Calculated properties

- the intermediate in the aqueous cleavage of the Y-O bond of YF2(H2O)-OY(OH)2(H2O) (a cluster model of Y2O3) by HF, 3 further explicit waters, etchant at 1 mol/L, a path on which the metal first binds the new group; at this point: with the bond whole and a new group other than water on the metal: B3LYP-D4/C-PCM length of the Y–O bond to the leaving group 2.275 Å